amorphous SiO2 with 4.1 OH/nm², reaction [C8H10O2Si]H* + RuO4 → [C8H10O2Si]ORuO2(OH)* at a full inhibitor layer of trimethoxy(phenyl)silane (bound by SiPh(OMe)3 + H* → SiC8H11O2* + CH4O; 2.1 per nm²), less one molecule per cell,, in-plane cell area 1.45 nm² by r²SCAN+rVV10 (remark: not checked against measurements; one patch of a glass that a learned potential made; the reference layer relaxed to a lower form; the slab has a lower form) -> final-state energy with products adsorbed, relative to reactants at infinite separation -1.72 eV
amorphous InGaZnO4, H atom (of a hydroxyl; nearest O at 0.989 and 1.70 Å; its O has Zn at 1.99 Å (which has 5 O), Ga at 2.01 Å (5 O), Zn at 2.25 Å (4 O)) at interstitial H (charge +1; as a hydroxyl; nearest metals Ga at 2.5 Å, Zn at 2.5 Å, Zn at 2.7 Å, Ga at 2.7 Å and Ga at 2.8 Å) by LAK on r²SCAN geometries (remark: such values missed their lab check, which had only other elements; a learned potential made the glass; includes a lasting rearrangement of the glass) -> ²H QCC (C_Q) 0.214 MHz, EFG tensor asymmetry 0.04
3-atom Cu cluster on hydroxylated monoclinic HfO2(-111), with 2.3 terminal OH and 2.3 bridging OH per nm², no reaction with the surface by DFT-PBEsol (remark: the same calculation in r2SCAN+rVV10 missed its lab check) -> energy of the heaped or upright form less the flat-lying form 0.35 eV
a 6-atom Cu cluster on Si(110), with one H on each top Si atom, lowest form found, unreacted with the surface by rev-vdW-DF2 (remark: the same calculation in r2SCAN+rVV10 missed its lab check; a larger cell may hold a lower, longer shape; rests on an intact structure that is metastable against reacting with the surface) -> energy gain per atom on clustering of isolated adatoms (positive if clustering is favourable) 0.91 eV, detachment energy of one atom to an isolated adatom 1.75 eV, formation energy per atom relative to the bulk metal 1.35 eV, average binding energy per atom of the supported cluster, free-atom reference (positive = bound) 2.25 eV, energy to split into supported clusters of 4 and 2 atoms 1.57 eV, energy to split into supported clusters of 3 and 3 atoms 2.15 eV
gaseous GeMeI3⁺, doublet, rearranged, cation of: triiodo(methyl)germane by ωB97X-D3(BJ) -> Ge partial atomic charge (Hirshfeld) 0.34 e, least positive Hirshfeld charge at a single I center 0.10 e, highest Hirshfeld charge on any I atom 0.24 e, unpaired spin population on germanium from Hirshfeld analysis 0.01, lowest Hirshfeld atomic spin density among the I atoms -0.01, most positive spin population of an individual iodine atom from Hirshfeld analysis 0.50
pristine Ru(0001), reaction BuNH2 → C4H10N* + H* (by C-H scission; BuNH2 = butylamine), 1.01 nm² slab cell, gas phase at 10 Pa by transition-state theory on optB88-vdW//r²SCAN+rVV10 (remark: r2SCAN+rVV10 missed its lab check on sticking probabilities; assumes that the H is carried off) -> log10 of the net rate per site in s⁻¹ at 150 °C, for this reaction in the absence of competing ones 4.5, log10 of the net rate per site in s⁻¹ at 250 °C, for this reaction in the absence of competing ones 4.4, log10 of the net rate per site in s⁻¹ at 350 °C, for this reaction in the absence of competing ones 4.4, log10 of the net rate per site in s⁻¹ at 450 °C, for this reaction in the absence of competing ones 4.3
*CH3F → *CH3 + *F on t-MoSi2(112) (tetragonal phase, Si-terminated) by harmonic transition-state theory on RPBE//rev-vdW-DF2 (remark: a structure isn't fully relaxed) -> log10 k_f(200 °C) in s⁻¹ 6.4, log10 k_f(300 °C) in s⁻¹ 7.4, log10 k_f(400 °C) in s⁻¹ 8.1, log10 of the backward rate constant in site⁻¹ s⁻¹ at 300 °C and unit coverages -17.0, log10 of the reaction probability per gas-surface collision at 300 °C -7.6
a-SiCN:H with 39 at.% H (modeled as Si36N22C28H54), reaction Si-N + HBr → Si-Br + H-N of one molecule with one Si-N bond, at one 1.76 Å bond between the attacked Si (bonded to 1 H, 1 N, 2 C) and the leaving N (bonded to 3 Si, at 112° and 128° to the bond), selected for its low transition state by r²SCAN+rVV10 (remark: the glass is a bond-switching model) -> zero-point energy correction to the reaction energy (relative to the free gas and the empty glass) 0.16 eV